- fcc aluminum (111), film thickness 13.8 Å: r²SCAN ⟨d_NN⟩ 2.824 angstrom, vertical distance between the film's topmost and bottommost nuclei 11.60 angstrom, shortest interatomic distance 2.824 angstrom
- monoclinic Y3Sc4N7 (space group C2/m): TPSS (remark: doubtful: the gap is so narrow that the bands may be crossed or inverted) calculated electronic band gap 0.07 eV
- C (space group Fmmm), sheet, 2 layers: GGA-PBE E_vac − E_F 4.29 eV; vs measured: C (graphene): work function 4.5 eV (monolayer, undoped)
- rhombohedral Mn2NiAuSb2 (space group R3m): PET-OMat-S (machine-learned potential) Voigt–Reuss–Hill shear modulus 28.48 GPa, E_Hill 77.18 GPa, c11 124.7 GPa, c12 68.56 GPa, c13 67.66 GPa, c33 141.4 GPa